{"formula": "Na4OBr2", "sg": "I4/mmm", "xc": "MACE-MPA-0 (machine-learned potential)", "E_form [eV/atom]": -1.56}
{"formula": "delafossite PdCoO₂", "case": "neutral C interstitial, pure-element reservoirs, 28-atom supercell", "xc": "SCAN", "remark": "doubtful: it includes the strain energy of another functional's geometry", "formation enthalpy [eV]": 3.73}
{"formula": "BaNiGe₃", "sg": "Fmm2, #42", "xc": "DFT (r2SCAN)", "electronic density of states near the Fermi level (within about 0.4 eV) [states/eV per atom]": 0.367}
{"formula": "RuAl₂(101) surface", "sg": "I4/mmm, #139", "case": "14.6 Å thick layer", "xc": "SCAN", "remark": "doubtful: it includes the strain energy of another functional's geometry", "specific surface energy [J m⁻²]": 2.61}
{"formula": "ZnC", "sg": "P-3m1, #164", "case": "Si replacing C, 1 out of 18", "xc": "r²SCAN+D3(BJ)", "electronic density of states near the Fermi level (within about 0.4 eV) [states/eV per atom]": 0.157}
{"formula": "carborundum", "sg": "P3m1, #156", "case": "Nb replacing Si (site 3 of 5), 1 out of 35", "xc": "r²SCAN+D3(BJ)", "total magnetic moment per cell [μB]": 1, "largest on-site spin moment [μB]": 0.424}
{"formula": "tistarite (dititanium trioxide)", "case": "Hf replacing Ti, 1 out of 16", "xc": "DFT-PBEsol", "electronic density of states near the Fermi level (within about 0.4 eV) [states/eV per atom]": 0.585}
{"formula": "RuNi(11-20) surface", "sg": "P3m1, #156", "case": "3.9 Å thick layer", "xc": "DFT (r2SCAN)", "remark": "doubtful", "workfunction [eV]": 4.30}
{"formula": "WMoS₃Se", "case": "nanosheet", "xc": "N12", "remark": "doubtful", "E_vac − E_VBM [eV]": 5.68}
{"formula": "CaSc₂Pd₂(100) surface", "sg": "P4/mbm, #127", "case": "11.7 Å thick layer", "xc": "r²SCAN+SOC", "remark": "doubtful: it includes the strain energy of another functional's geometry", "specific surface energy [J m⁻²]": 1.15}
{"formula": "AlIn₂Ga₃As₂Sb₄", "sg": "C222, #21", "xc": "DFT-PBEsol", "atomic volume [Å^3/atom]": 22.6}
{"formula": "boron monoselenide", "sg": "P-3m1, #164", "case": "nanosheet, layer count 1", "xc": "EV93", "E_vac − E_VBM [eV]": 5.28}
{"formula": "YBO₂Se(100) surface", "sg": "Cmc2₁, #36", "case": "11.2 Å thick layer", "xc": "hybrid DFT (HSE06)", "specific surface energy [J m⁻²]": 0.42}
{"formula": "MgNi₆Ge₆(10-11) surface", "sg": "P6/mmm, #191", "case": "3.8 Å thick layer", "xc": "DFT (r2SCAN)", "workfunction [eV]": 4.67}
{"formula": "Zn₃STe₂", "sg": "Imm2, #44", "xc": "hybrid DFT (HSE06)", "atomic volume [Å^3/atom]": 25.7}
{"formula": "Co₈NiAg", "sg": "P3m1, #156", "case": "Pt replacing Co (site 5 of 8), dopant: Pt, 12.5%", "xc": "optB86b-vdW", "electronic density of states near the Fermi level (within about 0.4 eV) [states/eV per atom]": 0.973, "spin polarization near E_F [%]": -62.31, "total magnetic moment per cell [μB]": 12.63, "largest on-site spin moment [μB]": 1.781}
{"formula": "W₄Ni₃(010) surface", "sg": "Cm, #8", "case": "5.3 Å thick layer", "xc": "SOGGA", "remark": "doubtful: the cells may differ in a second way, such as a distortion that only some of them made, so their differences needn't come from the stated change", "electronic density of states near the Fermi level (within about 0.2 eV) [states/eV per atom]": 1.016}
{"formula": "ordered Zr₀.₅Ti₁.₅Ge", "sg": "I4mm, #107", "case": "neutral N interstitial, pure-element reservoirs, 30-atom supercell", "xc": "PET-OMat-S (machine-learned potential)", "formation enthalpy [eV]": -0.75}
{"formula": "CuAlS2", "sg": "P-4m2", "case": "O substituting for S, 1 in 32", "xc": "hybrid DFT (HSE06)", "ΔE_sub [eV]": -1.65}
{"formula": "L12 AlCu₃", "xc": "DFT (r2SCAN)", "electronic density of states near the Fermi level (within about 0.4 eV) [states/eV per atom]": 0.286}
{"formula": "Ga₅BN₆", "sg": "P-62m, #189", "xc": "RPA@r²SCAN", "E_form [eV/atom]": -0.28}
{"formula": "MgZrZn₂", "case": "(110) thin film, roughly 12 Å in thickness, outermost Mg sites occupied by Ag", "xc": "DFT-PBEsol", "workfunction [eV]": 4.40}
{"formula": "Y₅Rh₂Au", "sg": "Fmmm, #69", "case": "Pd replacing Au, 1 out of 4", "xc": "r²SCAN+SOC", "remark": "doubtful: it includes the strain energy of another functional's geometry", "ΔE_sub [eV]": 0.38}
{"formula": "chalcopyrite copper indium selenide", "case": "Bi replacing In, 1 out of 8", "xc": "DFT (r2SCAN)", "ΔE_sub [eV]": 1.59}
{"formula": "Mg₂Sc₂Pt₃", "sg": "R-3m, #166", "case": "neutral Pt-on-Sc antisite defect, pure-element reservoirs, 49-atom supercell", "xc": "hybrid DFT (HSE06)", "remark": "doubtful: it includes the strain energy of another functional's geometry", "formation enthalpy [eV]": 1.73}
{"formula": "Tl₂HgSe₂(010) surface", "sg": "Pbam, #55", "case": "17.1 Å thick layer", "xc": "r²SCAN+rVV10", "specific surface energy [J m⁻²]": 0.40}
{"formula": "La4InGa2", "sg": "R-3m", "case": "(10-11) surface, 8.9 Å film", "xc": "DFT (r2SCAN)", "workfunction [eV]": 2.84}
{"formula": "KNa₂VO₄(100) surface", "sg": "I-42m, #121", "case": "8.6 Å thick layer", "xc": "DFT-PBEsol", "CBM depth below vacuum [eV]": 2.73}
{"formula": "Y2Ga3Al3", "sg": "Pmmm", "case": "neutral Ga-on-Y antisite, 32-atom cell", "xc": "N12-SX", "electronic density of states near the Fermi level (within about 0.4 eV) [states/eV per atom]": 0.314}
{"formula": "Hf₂Ni₄ZnGa", "sg": "P-3m1, #164", "xc": "DFT-PBEsol", "atomic volume [Å^3/atom]": 13.9}
{"formula": "nickel(II) aluminate", "sg": "I4₁/amd, #141", "case": "Fe replacing Al, 1 out of 8", "xc": "DFT-PBEsol", "unit-cell parameter a [Å]": 5.699, "unit-cell edge length c [Å]": 8.061, "mean dopant-site bond length (CN = 6) [Å]": 1.907, "ΔV/V (per-atom volumes) [%]": -0.328}
{"formula": "Rh2NiAl3", "sg": "P4/mmm", "case": "(110) surface, 4.2 Å film", "xc": "hybrid DFT (HSE06)", "remark": "doubtful: it includes the strain energy of another functional's geometry", "specific surface energy [J m⁻²]": 2.02}